DFT results

Formula  System  Method  Remark  ¹⁷O C_Q [MHz]
amorphous InGaZnO4 of low density (5.24 g/cm³)  O atom (bonded to 2 In, 1 Ga and 1 Zn; 3.44 Å from the defect) at interstitial H (charge -1; as a hydroxyl; nearest metals Ga at 2.3 Å, Zn at 2.6 Å, Ga at 2.7 Å, Ga at 3.0 Å and In at 3.6 Å)  HSE06 on r²SCAN geometries  such values missed their lab check; a learned potential made the glass; metals trap two of the electrons, and in HSE06 such forms are almost never as stable as charge +1  -2.81